DFT results

Within r²SCAN, the (101̄0) facet of rhombohedral Ga₂Pd₄ScMg (R3̄m) (slab thickness = 5.1 Å) is found to have an average DOS within approximately ±0.2 eV of the Fermi level of 0.444 states/eV per atom.